{"compound": "BaCd", "space_group": "No. 166", "method": "DFT-PBEsol", "cell volume per atom [Å^3/atom]": 35.7}